At the DFT (r2SCAN) level, NiSi (MnP-type), (110) twin boundary, Co on Si site (one impurity atom per 0.68 nm²) (remark: not checked against measurements; the fracture surfaces are metastable) shows a Rice-Wang change in work of separation per solute atom, solute left in its as-cleaved position (negative if embrittling) of 0.43 eV, an areal change in separation energy caused by the solute, with no solute rearrangement to other sites on the fracture surface of 0.10 J/m2 and a FS segregation energy of the solute from a substitutional site in bulk NiSi, solute remaining at the site exposed by cleavage (negative = bound) of -0.40 eV.

At the scalar-relativistic r2SCAN level, an isolated neutral Li–Kr atom pair (lowest-lying state found, taken as positive with the positive pole at Kr) shows a dipole moment μ at an interatomic distance of 0.8 Å of 2.35 D, a dipole moment μ at an interatomic distance of 0.9 Å of 2.48 D, a dipole moment μ at an interatomic distance of 1 Å of 2.70 D, a dipole moment μ at an interatomic distance of 1.1 Å of 2.99 D, a dipole moment μ at an interatomic distance of 1.2 Å of 3.24 D and a dipole moment μ at an interatomic distance of 1.3 Å of 3.45 D.

According to r2SCAN+rVV10 with HSE06 band edges, a chromium interstitial (Cr_i) in tellurobismuthite (Bi2Te3) (remark: a lower state may be missing; a further charge may be stable; this method missed its lab check) has a lowest stable charge state q of 0.00 e.

At the ωB97M-V//ωB97X-D3(BJ) level, gaseous ZrF3(C2H4) (name: (ethylene)trifluorozirconium) (remark: not checked against measurements) shows an adiabatic electron affinity (AEA) of 1.89 eV.

At the B2GP-PLYP-D3(BJ)//ωB97X-D3(BJ) level, gaseous RhBr (name: rhodium monobromide) (remark: the singlet is spin-contaminated, so the true gap is probably about twice this) shows an Eel(S = 0) − Eel(S = 1) of 0.36 eV.

At the DFT (r2SCAN) level, an O atom (bonded to 3 In and 1 Zn; 2.61 Å from the defect) at an O vacancy holding one H (charge +1; as H on metal; the missing O was bonded to 2 In, 1 Ga and 1 Zn; nearest metals Ga at 2.0 Å, In at 2.3 Å, Zn at 2.3 Å, In at 2.4 Å and Zn at 3.3 Å) in amorphous InGaZnO4 (remark: not checked against measurements; a learned potential made the glass; without the cell's charged background, about 0.2 eV higher per unit of positive charge; with the core hole its sign may differ) shows an initial-state O 1s core-level binding energy shift relative to the O average in the defect-free film of 0.71 eV and an initial-state O 1s core-level binding energy shift relative to the same atom in the defect-free structure of 0.46 eV.

According to RPBE on rescaled rev-vdW-DF2 geometries, W(100) with one W atom 1.5 Å below the surface replaced by Sn (remark: the same calculation in rev-vdW-DF2 missed its lab check on pure metals) has a ΔE_sub for host + α-Sn(s) → Sn-substituted host + W(s) of 1.54 eV and an E_segr from a like site at 4.6 Å depth to this site (negative if exothermic) of -0.73 eV.

At the HISS level, a carbon interstitial (C_i) in α-Al2O3 (R-3c, #167) (M_tot = 1 μ_B at q = +3, M_tot = 0 μ_B at q = +2) (remark: the same atoms are lower as another defect; such values missed their lab check) shows an emission linewidth at 0 K for electron capture by the +3 charge state of 0.72 eV.

According to PBE0-D3(BJ)//ωB97X-D3(BJ), the gas-phase dissociative electron attachment e⁻ + i-Si4H10 → SiH(SiH3)2 + SiH3⁻ (remark: not checked against measurements) has a 0 K thermochemical threshold energy of 1.76 eV.

At the harmonic transition-state theory on r2SCAN+rVV10//rev-vdW-DF2 level, the dissociation step *SiCl(CH3)2 → *SiClCH3 + *CH3 on the (110) facet of Mo (remark: the same calculation in rev-vdW-DF2 missed its lab check on barriers; only an estimate, as no saddle converged; a reactant or product has no intact minimum) shows a common logarithm of the rate constant of the back reaction in s⁻¹ per site, at 300 °C and unit coverages of 7.1.

At the ωB97M-V//ωB97X-D3(BJ) level, the gas-phase electron-impact dissociative ionization C2H5Cl + e⁻ → H⁺ + CH2ClCH2 + 2e⁻ (parent molecule: chloroethane) shows a 0 K thermochemical threshold energy of 17.75 eV.

According to optB88-vdW//rev-vdW-DF2, the reaction Al(CH3)3Br* → Al(CH3)3* + Br* on Al-terminated Al3Ta(110) (remark: this method puts whole depositions too far uphill) has a reaction energy at infinite separation of the adsorbed species of -0.30 eV.

According to ωB97M-V//ωB97X-D3(BJ), gaseous CH2CHCCH2 (remark: not checked against measurements) has an adiabatic ionization energy (AIE) of 7.41 eV.

At the PBEsol on HSE06 geometries level, an iron substitutional (Fe_Si) in c-Si (charge 0, spin 2, about Cs symmetry, nucleus: Si with 3 Si at 2.34 to 2.35 Å and 1 Fe at 2.39 Å, 2.39 Å from the atom with the most spin) (remark: not a gapped ground state in this method; the isotropic part lacks core polarization) shows a ²⁹Si isotropic hyperfine coupling constant of -6.04 MHz and a silicon-29 dipolar hyperfine coupling constant (A∥ − A_iso)/2 of -3.98 MHz.

At the ωB97M(2)//PBE0-D3(BJ) level, the gas-phase reaction SiH(NMe2)3 + H2O → SiH(NMe2)2(OH) + HNMe2 (remark: not checked against measurements; the barrier from the reactants' complex may be much higher) shows a single-step enthalpy barrier at 298 K from separated reactants of 68.5 kJ/mol.

According to ωB97M-V//ωB97X-D3(BJ), gaseous ZnMe(CH2SiMe3) (name: methyl(trimethylsilylmethyl)zinc) (remark: not checked against measurements) has an adiabatic ionization energy (AIE) of 8.43 eV.

According to r2SCAN+rVV10, tetragonal (P42/nmc) ZrO2 with La on 3.12% of the cation sites and Ta on 3.12% of the cation sites (stress-free, one quasi-random Zr30LaTaO64 cell) (remark: not checked against measurements) has a min(apc, bpc, cpc) of 5.095 angstrom, a second-longest pseudocubic lattice parameter of 5.101 angstrom and a longest pseudocubic lattice parameter of 5.225 angstrom.

According to CCSD(T)//ωB97X-D3(BJ), the gas-phase dissociative electron attachment e⁻ + SnH2Et → SnH2 + C2H5⁻ (remark: not checked against measurements) has a 0 K thermochemical threshold energy of 1.77 eV.

At the ωB97X-D3(BJ) level, gaseous Sr(OH)2⁻ (doublet, anion of: dihydroxostrontium) shows a Hirshfeld partial charge on strontium of 0.03 e, a partial charge per OH ligand by Hirshfeld partitioning of -0.51 e, a Hirshfeld spin density on Sr of 0.98 and a sum of the O and H Hirshfeld spin populations in each hydroxo ligand of 0.01.

At the RPBE level, an adatom of silicon on the Si–Ti-terminated (10-10) facet of Ti5Si3 in the Mn5Si3 structure (bulk-terminated, minimum-surface-energy termination) (remark: the same calculation in r2SCAN missed its lab check on pure metals' adatoms; a lower form of the defect may exist) shows a migration energy barrier in the [001] direction of 0.27 eV and a Q∥ (E_f + Em) for diffusion parallel to [001], stoichiometric crystal at 300 °C of 2.15 eV.

At the r2SCAN-D4/SMD//B3LYP-D4 level, the aqueous cleavage of the Si-N bond of Si(NH2)(OH)2-N(SiH3)2 (a cluster model of silicon nitride) by water (helped by H3PO4) (3 further explicit waters, etchant at 1 mol/L, associative path) (remark: this method missed its lab check; the change with temperature is unreliable; ωB97M-V's Si-N barriers are far below those from measured etch rates) shows a log10(k_Eyring/s⁻¹) per bond at 80 °C with 1 mol/L etchant of 7.9 and a log10(k_Eyring/s⁻¹) per bond at 160 °C with 1 mol/L etchant of 7.6.

According to harmonic transition-state theory on RPBE//rev-vdW-DF2, the step in which adsorbed Al(C2H5)2 and adsorbed RhCl3 react to give adsorbed Al(C2H5)2Cl and adsorbed RhCl2 on Al/Rh-terminated RhAl(110) (remark: no saddle, as the path falls straight to the products) has a common logarithm of the rate constant of the back reaction in s⁻¹ per site, at 300 °C and unit coverages of 4.7.

According to DFT-PBEsol, Cu self-diffusion along the coincidence interface of Cu(111) with C-terminated 3C-SiC(-1-1-1) (coincidence-site match of 13:9 surface cells, θ = 13.9°, SiC strain -1.4%, -1.4%) (remark: the same calculation in r2SCAN missed its lab check; an idealized interface) has a V_Cu formation energy of 0.69 eV and a copper self-interstitial formation energy of 2.87 eV.

At the ωB97X-D3(BJ) level, an intermediate of the gas-phase silylation Ir(acac)(CO)2 + Si2H6 → Ir(SiH3)(CO)2 + SiH3OC(CH3)(CHC(CH3)(O)) (singlet, whose only reacting bonds are the old Ir-O and the new Ir-Si; acac: acetylacetonate) shows a Si–O distance (bond formed in the reaction) of 3.04 angstrom and a Mayer bond order (MBO) of the Si–O bond created during the reaction of 0.04.

According to HSE06 at r2SCAN's lattice, a lithium–hydrogen defect pair (Li_Ga–H_i) in monoclinic Ga2O3 (charge -1, at a 4-fold site of Ga, Cs symmetry, local vibrational mode: the highest of 2, mainly a stretch of O-H) has a ν_harm of 3745 cm-1.

According to hybrid DFT (HSE06), InPtSr (Pnma, #62) (r2SCAN-relaxed structure, b < a < c) has an average carrier speed at the Fermi level of 6.81 ×10⁵ m/s.

At the transition-state theory on rev-vdW-DF2//r2SCAN+rVV10 level, the reaction O-[C4H12NSi]* + MoCp2H2 → O-MoH(C5H5)2* + [C4H12NSi]H (MoCp2H2 = bis(cyclopentadienyl)dihydridomolybdenum) at a full inhibitor layer of bis(dimethylamino)dimethylsilane (bound by SiMe2(NMe2)2 + H* → SiC4H12N* + C2H7N; 2.1 per nm²) on amorphous SiO2 with 4.1 OH/nm² (1.45 nm² surface unit cell, gas-phase pressure of 10 Pa) (remark: not checked against measurements; from a constrained structure, not a true saddle; one patch of a glass that a learned potential made; the slab has a lower form; with estimated vibrations) shows a log10(net TOF / s⁻¹) at 150 °C, without competing reactions of -38.5, a log10(net TOF / s⁻¹) at 250 °C, without competing reactions of -31.3 and a log10(net TOF / s⁻¹) at 350 °C, without competing reactions of -26.3.

At the DFT (r2SCAN) level, the exchange of a solute Mo atom with a neighboring Ag vacancy in Ag (Fm-3m, #225) (migration path of 2.9 Å, initial-to-final site vector (0, 0.5, 0.5) in crystal coordinates) (remark: not checked against measurements; sensitive to the k-points; not relaxed in its magnetic state) shows a forward hop barrier of 0.70 eV.

According to transition-state theory with Eckart tunneling on CCSD(T)//ωB97X-D3(BJ), gas-phase silyl group transfer between AlCl3 and SiHCl3 producing Al(SiCl3)Cl2 and HCl (remark: not checked against measurements) has a log10 of the bimolecular rate constant in cm³/(molecule·s) at 100 °C (high-pressure limit) of -38.9, a log10 of the bimolecular rate constant in cm³/(molecule·s) at 200 °C (high-pressure limit) of -33.8, a log10 of the bimolecular rate constant in cm³/(molecule·s) at 300 °C (high-pressure limit) of -30.4 and a log10 of the bimolecular rate constant in cm³/(molecule·s) at 400 °C (high-pressure limit) of -28.0.

At the DFT-PBEsol level, Zn/Zr co-substituted AlN in the layered hexagonal phase, kept flat, with cation-site fractions of 16.7% and 16.7%, respectively (cell and ions relaxed to zero stress, single Al32Zn8Zr8N48 SQS cell) (remark: not checked against measurements) shows an energy above the wurtzite phase of 133.6 meV per formula unit.

At the DFT (r2SCAN) level, an In atom (bonded to 5 O; to 6 O without the defect; 2.04 Å from the defect) at an O vacancy holding one H (charge -1; as H on metal; the missing O was bonded to 1 In and 2 Ga; nearest metals Ga at 1.7 Å, Ga at 1.9 Å, In at 2.0 Å, In at 3.2 Å and Ga at 3.2 Å) in amorphous oxide of In and Ga in the atomic ratio 3:1 (remark: such values missed their lab check, which had only other elements; a learned potential made the glass; it may ionize in a larger cell; metals trap two of the electrons, and in HSE06 such forms are almost never as stable as charge +1; the sign means little, as η is near 1) shows a ¹¹⁵In quadrupolar coupling constant C_Q of -111 MHz and an asymmetry parameter of the nuclear quadrupole interaction of 0.95.

According to r2SCAN+rVV10, initially bare anatase TiO2(101), after adsorbing 7.8 HF per nm² (1.16 nm² cell) (remark: a rebuilt layer, which a real surface needn't reach) has a change in the vacuum level from the unmodified surface, with potentials aligned deep in the slab of 0.40 eV.